An O atom (bonded to 4 In; 2.91 Å from the defect) at an O vacancy holding one H (charge +1; as H on metal; the missing O was bonded to 2 In and 2 Zn; nearest metals Zn at 1.9 Å, In at 2.1 Å, Zn at 2.6 Å, In at 3.0 Å and In at 3.6 Å) in a-InZnO (In:Zn = 1:1) was studied in LAK on r²SCAN geometries (remark: such values missed their lab check; a learned potential made the glass), where its ¹⁷O QCC (C_Q) equals -1.68 MHz.
An O atom (bonded to 4 Zn at 1.92 to 1.97 Å) in a-InZnO (In:Zn = 1:5) (quenched structure 4, no defects) was studied in DFT (r2SCAN) (remark: such values missed their lab check; a learned potential made the glass), where its ¹⁷O QCC (C_Q) equals 1.58 MHz and its quadrupolar asymmetry parameter η_Q equals 0.12.
An O atom (bonded to 1 In, 1 Ga and 1 Zn at 1.82 to 2.23 Å) in amorphous In-Ga-Zn-O (In:Ga:Zn = 3:2:1) (quenched structure 7, no defects) was studied in HSE06 on r²SCAN geometries (remark: such values missed their lab check; a learned potential made the glass), where its ¹⁷O QCC (C_Q) equals -3.71 MHz.
An O atom (bonded to 2 In and 1 Ga; 3.98 Å from the defect) at an O vacancy holding one H (charge +1; as H on metal; the missing O was bonded to 2 In and 2 Ga; nearest metals Ga at 1.8 Å, Ga at 2.6 Å, In at 2.7 Å, Ga at 3.5 Å and Ga at 3.5 Å) in a-InGaO (In:Ga = 2:1) was studied in LAK on r²SCAN geometries (remark: such values missed their lab check; a learned potential made the glass; includes a lasting rearrangement of the glass), where its ¹⁷O QCC (C_Q) equals 4.55 MHz.
An O atom (bonded to 2 Ga and 1 Zn; 3.51 Å from the defect) at an O vacancy (charge 0; the missing O was bonded to 3 Ga and 1 Zn; nearest metals Ga at 1.6 Å, Ga at 1.7 Å, Ga at 2.1 Å, Zn at 2.4 Å and Ga at 3.1 Å) in a-GaZnO (Ga:Zn = 1:2) was studied in DFT (r2SCAN) (remark: such values missed their lab check; a learned potential made the glass), where its ¹⁷O QCC (C_Q) equals 5.59 MHz and its quadrupolar asymmetry parameter η_Q equals 0.88.
An O atom (neighbours Ga at 1.87 Å (which has 4 O), In at 2.11 Å (5 O), In at 2.19 Å (6 O); 2.53 Å from the defect) at an O vacancy (charge +2; the missing O was bonded to 3 Ga; nearest metals Ga at 1.9 Å, Ga at 2.2 Å, Ga at 2.6 Å, In at 2.8 Å and Ga at 3.1 Å) in a-InGaO (In:Ga = 1:2) was studied in HSE06 on r²SCAN geometries (remark: such values missed their lab check; a learned potential made the glass; includes a lasting rearrangement of the glass), where its ¹⁷O QCC (C_Q) equals 4.65 MHz and its quadrupolar asymmetry parameter η_Q equals 0.14.
An O atom (bonded to 2 In and 2 Zn; 3.84 Å from the defect) at an O vacancy (charge 0; the missing O was bonded to 3 In and 1 Zn; nearest metals In at 1.8 Å, In at 2.0 Å, Zn at 2.5 Å, In at 2.7 Å and In at 3.5 Å) in a-InZnO (In:Zn = 1:3) was studied in DFT (r2SCAN) (remark: such values missed their lab check; a learned potential made the glass; it may ionize in a larger cell), where its ¹⁷O QCC (C_Q) equals 1.69 MHz and its quadrupolar asymmetry parameter η_Q equals 0.71.
An O atom (bonded to 2 In and 2 Zn; 3.47 Å from the defect) at an O vacancy (charge 0; the missing O was bonded to 2 In and 2 Zn; nearest metals Zn at 1.8 Å, In at 1.9 Å, Zn at 2.1 Å, In at 2.4 Å and Ga at 3.4 Å) in amorphous In-Ga-Zn-O (In:Ga:Zn = 4:2:3) was studied in DFT (r2SCAN) (remark: such values missed their lab check; a learned potential made the glass), where its ¹⁷O QCC (C_Q) equals 2.59 MHz and its quadrupolar asymmetry parameter η_Q equals 0.68.
An O atom (bonded to 2 In and 2 Zn; 2.84 Å from the defect) at an O vacancy (charge 0; the missing O was bonded to 2 In and 2 Zn; nearest metals In at 1.5 Å, Zn at 1.9 Å, Zn at 2.4 Å, In at 2.5 Å and Zn at 2.9 Å) in a-InZnO (In:Zn = 1:2) was studied in LAK on r²SCAN geometries (remark: such values missed their lab check; a learned potential made the glass; includes a lasting rearrangement of the glass), where its ¹⁷O QCC (C_Q) equals -2.29 MHz.
Within DFT (r2SCAN), an O atom (bonded to 1 In and 2 Ga at 1.85 to 2.08 Å) in amorphous In-Ga-Zn-O (In:Ga:Zn = 2:3:1) (quenched structure 3, no defects) (remark: such values missed their lab check; a learned potential made the glass) is found to have a ¹⁷O QCC (C_Q) of 4.64 MHz and a quadrupolar asymmetry parameter η_Q of 0.67.
Within LAK on r²SCAN geometries, an O atom (bonded to 1 In, 1 Ga and 2 Zn; 3.98 Å from the defect) at an O vacancy with one H 2.3 Å away (charge -1; as H on metal; the missing O was bonded to 3 In and 1 Ga; the metals nearest to the vacant site are In at 1.9 Å, In at 1.9 Å, Ga at 2.1 Å, In at 2.6 Å and Ga at 3.6 Å) in InGaZnO4 in the amorphous state (remark: such values missed their lab check; a learned potential made the glass; it may ionize in a larger cell; metals trap two of the electrons, and in HSE06 such forms are almost never as stable as charge +1) is found to have a ¹⁷O QCC (C_Q) of 2.10 MHz.
An O atom (bonded to 2 In and 2 Zn at 1.98 to 2.18 Å) in amorphous In-Ga-Zn-O (In:Ga:Zn = 1:1:2) (quenched structure 8, no defects) was studied in HSE06 on r²SCAN geometries (remark: such values missed their lab check; a learned potential made the glass), where its ¹⁷O QCC (C_Q) equals -2.52 MHz.
An O atom (bonded to 1 Ga and 2 Zn; 3.24 Å from the defect) at an O vacancy (charge 0; the missing O was bonded to 2 Ga and 1 Zn; nearest metals Ga at 1.5 Å, Ga at 1.7 Å, Zn at 2.6 Å, Zn at 3.2 Å and Ga at 3.6 Å) in a-GaZnO (Ga:Zn = 2:1) was studied in HSE06 on r²SCAN geometries (remark: such values missed their lab check; a learned potential made the glass), where its ¹⁷O QCC (C_Q) equals 5.70 MHz.
An O atom (bonded to 1 In and 2 Ga at 1.84 to 2.26 Å) in amorphous In-Ga oxide (In:Ga = 1:5) (defect-free, quenched sample 3) was studied in HSE06 on r²SCAN geometries (remark: such values missed their lab check; a learned potential made the glass), where its ¹⁷O QCC (C_Q) equals 6.28 MHz.
An O atom (bonded to 1 Ga and 2 Zn at 1.81 to 2.05 Å) in a-GaZnO (Ga:Zn = 1:1) (quenched structure 3, no defects) was studied in HSE06 on r²SCAN geometries (remark: such values missed their lab check; a learned potential made the glass), where its ¹⁷O QCC (C_Q) equals 3.78 MHz.
Within HSE06 on r²SCAN geometries, an O atom (bonded to 4 In; 3.02 Å from the defect) at interstitial H (charge -1; as a hydroxyl; nearest metals Zn at 2.2 Å, In at 2.3 Å, In at 2.4 Å, In at 2.6 Å and Zn at 2.7 Å) in amorphous In-Zn oxide (In:Zn = 2:1) (remark: such values missed their lab check; a learned potential made the glass; it may ionize in a larger cell; metals trap two of the electrons, and in HSE06 such forms are almost never as stable as charge +1; includes a lasting rearrangement of the glass) is found to have a ¹⁷O QCC (C_Q) of 3.41 MHz.
An O atom (bonded to 3 In and 1 Zn at 2.11 to 2.21 Å) in amorphous In-Ga-Zn-O (In:Ga:Zn = 4:1:1) (quenched structure 7, no defects) was studied in DFT (r2SCAN) (remark: such values missed their lab check; a learned potential made the glass), where its ¹⁷O QCC (C_Q) equals 2.58 MHz and its quadrupolar asymmetry parameter η_Q equals 0.82.
An O atom (neighbours In at 2.12 Å (which has 5 O), In at 2.12 Å (4 O), In at 2.16 Å (5 O); 2.52 Å from the defect) at an O vacancy holding one H (charge +1; as H on metal; the missing O was bonded to 4 In; nearest metals In at 2.1 Å, In at 2.1 Å, In at 2.5 Å, In at 2.9 Å and Zn at 3.7 Å) in amorphous In-Ga-Zn oxide (In:Ga:Zn = 10:1:1) was studied in LAK on r²SCAN geometries (remark: such values missed their lab check; a learned potential made the glass), where its ¹⁷O QCC (C_Q) equals 4.72 MHz and its quadrupolar asymmetry parameter η_Q equals 0.46.
Within DFT (r2SCAN), an O atom (bonded to 3 In and 1 Zn; 3.02 Å from the defect) at an O vacancy (charge 0; the missing O was bonded to 3 In and 1 Zn; nearest metals In at 2.0 Å, In at 2.1 Å, Zn at 2.5 Å, In at 2.7 Å and Zn at 2.9 Å) in amorphous In-Ga-Zn oxide (In:Ga:Zn = 3:1:1) (remark: such values missed their lab check; a learned potential made the glass; it may ionize in a larger cell) is found to have a ¹⁷O QCC (C_Q) of 2.65 MHz and a quadrupolar asymmetry parameter η_Q of 0.34.
An O atom (bonded to 1 Ga and 2 Zn; 2.96 Å from the defect) at interstitial H (charge -1; as a hydroxyl; nearest metals Zn at 2.6 Å, Zn at 2.6 Å, Zn at 2.6 Å, Ga at 2.6 Å and Zn at 2.8 Å) in amorphous In-Ga-Zn-O (In:Ga:Zn = 1:3:6) was studied in DFT (r2SCAN) (remark: such values missed their lab check; a learned potential made the glass; it may ionize in a larger cell; metals trap two of the electrons, and in HSE06 such forms are almost never as stable as charge +1; includes a lasting rearrangement of the glass), where its ¹⁷O QCC (C_Q) equals 4.67 MHz and its quadrupolar asymmetry parameter η_Q equals 0.50.
Within HSE06 on r²SCAN geometries, an O atom (bonded to 3 In and 1 Zn; 3.20 Å from the defect) at an O vacancy (charge 0; the missing O was bonded to 3 In; nearest metals In at 1.8 Å, In at 1.9 Å, In at 2.4 Å, Zn at 3.0 Å and In at 3.8 Å) in a-InZnO (In:Zn = 5:1) (remark: such values missed their lab check; a learned potential made the glass; the sign means little, as η is near 1) is found to have a ¹⁷O QCC (C_Q) of -1.15 MHz.
Within LAK on r²SCAN geometries, an O atom (bonded to 2 In and 2 Zn; 3.69 Å from the defect) at an O vacancy holding two H (charge 0; as one H on metal and a hydroxyl; the missing O was bonded to 2 In and 1 Ga; nearest metals Ga at 1.9 Å, In at 2.3 Å, In at 2.5 Å, Zn at 3.2 Å and Zn at 3.8 Å) in amorphous In-Ga-Zn-O (In:Ga:Zn = 5:1:6) (remark: such values missed their lab check; a learned potential made the glass; it may ionize in a larger cell) is found to have a ¹⁷O QCC (C_Q) of -2.45 MHz.
An O atom (bonded to 4 Zn; 2.94 Å from the defect) at an O vacancy holding one H (charge -1; as H on metal; the missing O was bonded to 4 Zn; nearest metals Zn at 1.6 Å, Zn at 1.8 Å, Zn at 2.1 Å, Zn at 2.3 Å and Zn at 3.1 Å) in a-GaZnO (Ga:Zn = 1:5) was studied in DFT (r2SCAN) (remark: such values missed their lab check; a learned potential made the glass; it may ionize in a larger cell; metals trap two of the electrons, and in HSE06 such forms are almost never as stable as charge +1), where its ¹⁷O QCC (C_Q) equals 2.74 MHz and its quadrupolar asymmetry parameter η_Q equals 0.23.
Within DFT (r2SCAN), an O atom (of a hydroxyl; neighbours Ga at 1.98 Å (which has 5 O), In at 2.29 Å (6 O); H at 0.966 Å; 0.97 Å from the defect) at interstitial H (charge -1; as a hydroxyl; nearest metals Ga at 2.4 Å, Ga at 2.4 Å, Ga at 2.5 Å, In at 2.6 Å and Ga at 2.8 Å) in amorphous In-Ga-Zn oxide (In:Ga:Zn = 1:4:1) (remark: such values missed their lab check; a learned potential made the glass; metals trap two of the electrons, and in HSE06 such forms are almost never as stable as charge +1; includes a lasting rearrangement of the glass) is found to have a ¹⁷O QCC (C_Q) of -6.79 MHz and a quadrupolar asymmetry parameter η_Q of 0.55.